Calculated properties

| crystal | space group | method | result |
|---|---|---|---|
| Ba2ScO3F | I4mm, No. 107 | r2SCAN | longitudinal e_max 1.27 C/m2; maximum longitudinal piezoelectric strain coefficient 11.2 pC/N; max. piezo charge constant d (shear mode) 10.4 pC/N; magnitude of the hydrostatic piezoelectric coefficient d_h 5.3 pC/N; maximum longitudinal g coefficient 90.7 mV m/N; largest squared thickness coupling factor 9.2 % |
| La6MnGe2S14 | P3, No. 143 | r2SCAN and PBEsol+U | longitudinal e_max 0.60 C/m2; maximum longitudinal piezoelectric strain coefficient 13.3 pC/N; max. piezo charge constant d (shear mode) 17.2 pC/N; magnitude of the hydrostatic piezoelectric coefficient d_h 1.4 pC/N; maximum longitudinal g coefficient 69.2 mV m/N; largest squared thickness coupling factor 2.0 % |
| Sr7H12Cl2 | P-6, No. 174 | r2SCAN | longitudinal e_max 0.12 C/m2; maximum longitudinal piezoelectric strain coefficient 2.1 pC/N; max. piezo charge constant d (shear mode) 4.3 pC/N; magnitude of the hydrostatic piezoelectric coefficient d_h 0.0 pC/N; maximum longitudinal g coefficient 26.1 mV m/N; largest squared thickness coupling factor 0.2 % |
| ordered SnSe0.25S0.75 | Pm, No. 6 | r2SCAN+rVV10 and r2SCAN | longitudinal e_max 0.35 C/m2; maximum longitudinal piezoelectric strain coefficient 9.5 pC/N; max. piezo charge constant d (shear mode) 20.2 pC/N; magnitude of the hydrostatic piezoelectric coefficient d_h 3.4 pC/N; maximum longitudinal g coefficient 43.4 mV m/N; largest squared thickness coupling factor 0.9 % |
| Ca4ZnCoSi4O14 | P-4, No. 81 | r2SCAN+U and HSE06 | longitudinal e_max 0.08 C/m2; maximum longitudinal piezoelectric strain coefficient 2.0 pC/N; max. piezo charge constant d (shear mode) 6.2 pC/N; magnitude of the hydrostatic piezoelectric coefficient d_h 0.0 pC/N; maximum longitudinal g coefficient 20.6 mV m/N; largest squared thickness coupling factor 0.0 % |
| GeVMoO6 | Pc, No. 7 | r2SCAN+U and HSE06 | longitudinal e_max 1.53 C/m2; maximum longitudinal piezoelectric strain coefficient 3.8 pC/N; max. piezo charge constant d (shear mode) 6.2 pC/N; magnitude of the hydrostatic piezoelectric coefficient d_h 2.8 pC/N; maximum longitudinal g coefficient 15.3 mV m/N; largest squared thickness coupling factor 2.1 % |
| Na5Nd4Ge4O16F | I-4, No. 82 | r2SCAN | longitudinal e_max 0.14 C/m2; maximum longitudinal piezoelectric strain coefficient 1.8 pC/N; max. piezo charge constant d (shear mode) 6.1 pC/N; magnitude of the hydrostatic piezoelectric coefficient d_h 0.0 pC/N; maximum longitudinal g coefficient 15.9 mV m/N; largest squared thickness coupling factor 0.1 % |
| santite (KB5O6(OH)4·2H2O) | - | r2SCAN+rVV10 and r2SCAN | longitudinal e_max 0.07 C/m2; maximum longitudinal piezoelectric strain coefficient 6.1 pC/N; max. piezo charge constant d (shear mode) 10.3 pC/N; magnitude of the hydrostatic piezoelectric coefficient d_h 0.6 pC/N; maximum longitudinal g coefficient 177 mV m/N; largest squared thickness coupling factor 0.3 % |
| MoO3 | Pc | r2SCAN+rVV10 and r2SCAN | longitudinal e_max 4.54 C/m2; maximum longitudinal piezoelectric strain coefficient 118 pC/N; max. piezo charge constant d (shear mode) 242 pC/N; magnitude of the hydrostatic piezoelectric coefficient d_h 13.5 pC/N; maximum longitudinal g coefficient 149 mV m/N; largest squared thickness coupling factor 66.0 % |
| cristobalite-like germanium(IV) selenide | I-42d, No. 122 | r2SCAN+rVV10 and r2SCAN | longitudinal e_max 0.01 C/m2; maximum longitudinal piezoelectric strain coefficient 1.3 pC/N; max. piezo charge constant d (shear mode) 10.1 pC/N; magnitude of the hydrostatic piezoelectric coefficient d_h 0.0 pC/N; maximum longitudinal g coefficient 14.9 mV m/N; largest squared thickness coupling factor 0.0 % |
| Ba2HfZrN4 | P4mm, No. 99 | r2SCAN | longitudinal e_max 0.15 C/m2; maximum longitudinal piezoelectric strain coefficient 1.1 pC/N; max. piezo charge constant d (shear mode) 1.0 pC/N; magnitude of the hydrostatic piezoelectric coefficient d_h 1.0 pC/N; maximum longitudinal g coefficient 5.9 mV m/N; largest squared thickness coupling factor 0.1 % |
| lanthanum dititanate | Cmc21, No. 36 | r2SCAN | longitudinal e_max 5.26 C/m2; maximum longitudinal piezoelectric strain coefficient 43.5 pC/N; max. piezo charge constant d (shear mode) 47.1 pC/N; magnitude of the hydrostatic piezoelectric coefficient d_h 24.5 pC/N; maximum longitudinal g coefficient 70.0 mV m/N; largest squared thickness coupling factor 26.6 % |
| In2S3 | I41md | r2SCAN+rVV10 and r2SCAN | longitudinal e_max 0.19 C/m2; maximum longitudinal piezoelectric strain coefficient 5.8 pC/N; max. piezo charge constant d (shear mode) 13.0 pC/N; magnitude of the hydrostatic piezoelectric coefficient d_h 3.1 pC/N; maximum longitudinal g coefficient 95.4 mV m/N; largest squared thickness coupling factor 1.5 % |
| melilite-type Ca2CoSi2O7 | - | r2SCAN+U and HSE06 | longitudinal e_max 0.09 C/m2; maximum longitudinal piezoelectric strain coefficient 2.3 pC/N; max. piezo charge constant d (shear mode) 7.0 pC/N; magnitude of the hydrostatic piezoelectric coefficient d_h 0.0 pC/N; maximum longitudinal g coefficient 23.5 mV m/N; largest squared thickness coupling factor 0.0 % |
| SrAl4S7 | Pmn21 | r2SCAN | longitudinal e_max 0.95 C/m2; magnitude of the hydrostatic piezoelectric coefficient d_h 29.0 pC/N; maximum longitudinal g coefficient 284 mV m/N |
| AgZnAsO4 | I-4, No. 82 | r2SCAN | longitudinal e_max 0.65 C/m2; maximum longitudinal piezoelectric strain coefficient 19.8 pC/N; max. piezo charge constant d (shear mode) 63.6 pC/N; magnitude of the hydrostatic piezoelectric coefficient d_h 0.0 pC/N; maximum longitudinal g coefficient 223 mV m/N; largest squared thickness coupling factor 7.4 % |
| SrCl2·6H2O | P321 | r2SCAN+rVV10 and r2SCAN | longitudinal e_max 0.00 C/m2; maximum longitudinal piezoelectric strain coefficient 0.4 pC/N; max. piezo charge constant d (shear mode) 1.7 pC/N; magnitude of the hydrostatic piezoelectric coefficient d_h 0.0 pC/N; maximum longitudinal g coefficient 8.3 mV m/N; largest squared thickness coupling factor 0.0 % |
| Mg3CrN4 | Pmn21 | r2SCAN | longitudinal e_max 1.24 C/m2; maximum longitudinal piezoelectric strain coefficient 13.1 pC/N; max. piezo charge constant d (shear mode) 15.6 pC/N; magnitude of the hydrostatic piezoelectric coefficient d_h 1.9 pC/N; maximum longitudinal g coefficient 102 mV m/N; largest squared thickness coupling factor 7.6 % |
| Lu2WO6 | P212121 | r2SCAN | longitudinal e_max 0.31 C/m2; maximum longitudinal piezoelectric strain coefficient 2.2 pC/N; max. piezo charge constant d (shear mode) 10.2 pC/N; magnitude of the hydrostatic piezoelectric coefficient d_h 0.0 pC/N; maximum longitudinal g coefficient 13.8 mV m/N; largest squared thickness coupling factor 0.2 % |
| Bi6TiO8(PO4)2 | C2, No. 5 | r2SCAN | longitudinal e_max 2.97 C/m2; maximum longitudinal piezoelectric strain coefficient 20.2 pC/N; max. piezo charge constant d (shear mode) 32.2 pC/N; magnitude of the hydrostatic piezoelectric coefficient d_h 26.7 pC/N; maximum longitudinal g coefficient 53.5 mV m/N; largest squared thickness coupling factor 15.2 % |
| SrLaCrO4 | I4mm, No. 107 | r2SCAN+U and HSE06 | longitudinal e_max 0.56 C/m2; maximum longitudinal piezoelectric strain coefficient 2.5 pC/N; max. piezo charge constant d (shear mode) 4.7 pC/N; magnitude of the hydrostatic piezoelectric coefficient d_h 0.3 pC/N; maximum longitudinal g coefficient 18.0 mV m/N; largest squared thickness coupling factor 0.7 % |
| ZnBeTe2 | Cm, No. 8 | r2SCAN+rVV10 and r2SCAN | longitudinal e_max 0.14 C/m2; maximum longitudinal piezoelectric strain coefficient 1.7 pC/N; max. piezo charge constant d (shear mode) 3.2 pC/N; magnitude of the hydrostatic piezoelectric coefficient d_h 0.1 pC/N; maximum longitudinal g coefficient 20.0 mV m/N; largest squared thickness coupling factor 0.2 % |
| Zn2GeSiN4 | I-42m, No. 121 | r2SCAN | longitudinal e_max 0.38 C/m2; maximum longitudinal piezoelectric strain coefficient 1.2 pC/N; max. piezo charge constant d (shear mode) 2.3 pC/N; magnitude of the hydrostatic piezoelectric coefficient d_h 0.0 pC/N; maximum longitudinal g coefficient 14.4 mV m/N; largest squared thickness coupling factor 0.4 % |
| cadmium(II) selenide | P63mc, No. 186 | r2SCAN+rVV10 and r2SCAN | longitudinal e_max 0.29 C/m2; maximum longitudinal piezoelectric strain coefficient 6.8 pC/N; max. piezo charge constant d (shear mode) 11.2 pC/N; magnitude of the hydrostatic piezoelectric coefficient d_h 0.2 pC/N; maximum longitudinal g coefficient 75.5 mV m/N; largest squared thickness coupling factor 1.1 % |